Formula, Space group, Case, Theory, Result
β-gallium oxide, -, "Hf_Ga-V_Ga complex, charge 0, spin 1, on the Ga site with 4 O at a mean 1.84 Å and the Ga site with 4 O at a mean 1.84 Å, about C2h symmetry, nucleus: Ga with 4 O at 1.82 to 1.86 Å, 4.28 Å from the atom with the most spin, mean of 2 alike", DD-PBE0 on HSE06 geometries, quadrupole coupling eQVzz/h of ⁶⁹Ga 15.5 MHz; net spin on the atom (in its Voronoi cell) 0.000 electrons
wurtzite GaN, P63mc, "O on N's site next to a vacancy of N, charge +1, spin 1/2, about Cs symmetry, nucleus: Ga with 2 N at 1.96 Å and 1 O at 2.10 Å, with the most spin", HSE06 hybrid DFT, quadrupole coupling eQVzz/h of ⁶⁹Ga 49.0 MHz; field-gradient asymmetry η 0.05; net spin on the atom (in its Voronoi cell) 0.223 electrons; net s spin on the atom (in its PAW sphere) 0.090 electrons; net p spin on the atom (in its PAW sphere) 0.062 electrons; net d spin on the atom (in its PAW sphere) 0.002 electrons